compound; case; functional; remark; ΔE_rxn (electronic) [eV]; ΔrG at 200 °C, pi = 1 bar for every gas [eV]; ΔrG at 300 °C, pi = 1 bar for every gas [eV]; ΔrG at 400 °C, pi = 1 bar for every gas [eV]
the reaction Mo(C6H6)2(g) + 2 SiH3CH3(g) → MoSi2(s) + 7 C2H2(g) + 5 H2(g); -; r2SCAN+rVV10//rev-vdW-DF2; this method missed its lab check, putting depositions too far uphill; 16.01; 8.62; 7.30; 5.96
overall reaction W(C6H6)2(g) + 18 CH3CH(CH3)OH(g) → W(s) + 18 CH3C(CH3)O(g) + 12 CH4(g); -; RPBE//rev-vdW-DF2; this method missed its lab check, putting depositions too far uphill; -6.27; -17.26; -19.21; -21.14
reaction Rh(MeCp)(chd)(g) + 5/4 chd(g) → Rh(s) + 13/4 C6H6(g) + 11/4 H2(g); chd: 1,3-cyclohexadiene; optB88-vdW//rev-vdW-DF2; this method missed its lab check, putting depositions too far uphill; -0.82; -3.61; -4.08; -4.54
reaction Ni(acac)2(g) + 1/2 Si2H6(g) → NiSi(s) + 2 Hacac(g) + 1/2 H2(g); Hacac: acetylacetone (enol), acac: acetylacetonate; r2SCAN+rVV10//rev-vdW-DF2; this method missed its lab check, putting depositions too far uphill; -1.58; -2.23; -2.38; -2.52